Calculated properties

HSE06 predicts that HfTiZnIn [P4mm] (+1.2% biaxial strain in the (001) plane) has a wavenumber of the lowest-lying optical phonon at the Brillouin zone centre (negative if imaginary) of 98.30 1/cm.
MACE-MPA-0 (machine-learned potential) predicts that Cr<sub>3</sub>Al [#223] (same cell size and shape as Cr<sub>3</sub>Si) has a wavenumber of the lowest-lying optical phonon at the Brillouin zone centre (negative if imaginary) of 193.0 1/cm.
r2SCAN predicts that GePb<sub>3</sub> [#122] has a wavenumber of the lowest-lying optical phonon at the Brillouin zone centre (negative if imaginary) of 10.47 1/cm.
r2SCAN predicts that Ca<sub>2</sub>LaS<sub>3</sub> [#164] has a wavenumber of the lowest-lying optical phonon at the Brillouin zone centre (negative if imaginary) of 105.2 1/cm.
MACE-MPA-0 (machine-learned potential) gives Ga<sub>5</sub>N<sub>3</sub>As<sub>2</sub> [#160] a wavenumber of the lowest-lying optical phonon at the Brillouin zone centre (negative if imaginary) of 38.28 1/cm.
PBEsol gives aluminum antimonate [#65] a wavenumber of the lowest-lying optical phonon at the Brillouin zone centre (negative if imaginary) of 150.7 1/cm, an average lattice thermal conductivity at 300 K of 41.83 W/m·K and a directionally averaged lattice thermal conductivity at 300 K without isotope scattering of 42.24 W/m·K.
r2SCAN predicts that Cu<sub>2</sub>ZrP<sub>2</sub> [#164] (same cell size and shape as Cu<sub>2</sub>ZrAs<sub>2</sub>) has a wavenumber of the lowest-lying optical phonon at the Brillouin zone centre (negative if imaginary) of 84.65 1/cm.
PBEsol gives La<sub>2</sub>MnCoSi<sub>6</sub> [#38] (-1.5% (001) biaxial strain) a wavenumber of the lowest-lying optical phonon at the Brillouin zone centre (negative if imaginary) of 111.3 1/cm.